aqueous conversion of [Y(C2H5O7P2)(H2O)6] (square antiprismatic, singlet, ligand bound by 2 phosphoryl O, protonated at alcohol O and phosphoryl O) to [Y(C2H5O7P2)(H2O)4] (capped trigonal prismatic, singlet, ligand bound by 3 phosphoryl O, protonated at alcohol O and phosphoryl O), balanced by liquid water; ligand, in any protonation state: 1-hydroxyethane-1,1-diphosphonate / ωB97M-V/SMD//B3LYP-D4 with no outer waters (remark: not checked against measurements) / standard Gibbs energy change at 25 °C 6.0 kJ/mol